Simulation summary

At the DFT (r2SCAN) level, NiTaF6 (space group P4/mmm) (P4/mmm order with 33% unlike pairs) (remark: doubtful: the reference from which the result counts may be unsound) shows a configurational energy (Fm3̄m ordering taken as zero) of 216.0 meV atom⁻¹.
According to DFT (r2SCAN), Co₆NiTi (space group P4/mmm) (P4/mmm-type order, 33% pairs of dissimilar atoms) (remark: doubtful: it includes the strain energy of another functional's geometry) has a configurational energy (Fm3̄m ordering taken as zero) of -41.05 meV atom⁻¹.
According to DFT (r2SCAN), GaNi₂Mg (space group Pm3̄m) (remark: doubtful) has a configurational energy (Fm3̄m ordering taken as zero) of 8.743 meV atom⁻¹.
At the DFT (PBEsol) level, Cs2AgBiCl6 (space group P4/mmm) (P4/mmm order with 67% unlike pairs) shows a configurational energy (Fm3̄m ordering taken as zero) of 36.80 meV atom⁻¹.
According to HSE12s, SnCo₂Sc (space group P4/mmm) (P4/mmm-type order, 67% pairs of dissimilar atoms) (remark: doubtful: it includes the strain energy of another functional's geometry) has a configurational energy (Fm3̄m ordering taken as zero) of 223.7 meV atom⁻¹.
According to hybrid DFT (HSE06), Nb2MoAl (space group P42/mmc) (remark: doubtful: it includes the strain energy of another functional's geometry) has a configurational energy (Fm3̄m ordering taken as zero) of -38.03 meV atom⁻¹.
At the DFT (PBEsol) level, Ni₂ZrMg (space group P4₂/mmc) (remark: doubtful) shows a configurational energy (Fm3̄m ordering taken as zero) of 57.31 meV atom⁻¹.
At the DFT-LDA level, CuPt₆Sb (space group P4/mmm) (P4/mmm-type order, 33% pairs of dissimilar atoms) (remark: doubtful: it includes the strain energy of another functional's geometry) shows a configurational energy (Fm3̄m ordering taken as zero) of -11.49 meV atom⁻¹.
At the HISS level, InAg₂Gd (space group Pm3̄m) (remark: doubtful: it includes the strain energy of another functional's geometry) shows a configurational energy (Fm3̄m ordering taken as zero) of 186.3 meV atom⁻¹.
According to DFT (PBEsol), Bi₂SnHg (space group P4/mmm) (remark: doubtful) has a configurational energy (Fm3̄m ordering taken as zero) of 0.047 meV atom⁻¹.
At the DFT-LDA level, NbHfPb₂O₆ (space group P4/mmm) (P4/mmm-type order, 33% pairs of dissimilar atoms) (remark: doubtful: it includes the strain energy of another functional's geometry) shows a configurational energy (Fm3̄m ordering taken as zero) of -4.797 meV atom⁻¹.
At the AM05 level, ZrMgF₆ (space group P4/mmm) (P4/mmm-type order, 67% pairs of dissimilar atoms) (remark: doubtful: it includes the strain energy of another functional's geometry) shows a configurational energy (Fm3̄m ordering taken as zero) of 80.36 meV atom⁻¹.